Simulation summary

## TiMo3W2PtIr [Pm]
rMS-RPBEl results
D(E) averaged from about 0.2 eV below to about 0.2 eV above EF: 0.943 states/eV per atom

## Ti4InPbN2 [P-6m2], -3.6% biaxial strain in the (0001) plane, other dimensions held
r²SCAN-L results
D(E) averaged from about 0.2 eV below to about 0.2 eV above EF: 0.632 states/eV per atom
strain-induced change in total energy: 34.44 meV per atom
average in-plane stress (σxx + σyy)/2 (tensile > 0): -10.14 GPa